Simulation summary

When Nb substituting for Si (Nb(Si)) in HfSiO4 (space group I41/amd) is calculated with G₀W₀@r²SCAN + r²SCAN relaxation energies (remark: less sure for a partly filled d or f shell; an unsure finite-size correction; the carriers may be the host's own; a charge may not be stable; the host's gap may be too narrow; not converged with the cell's size; not checked against measurements), the transition level above valence band (-4/-5) is 7.44 eV.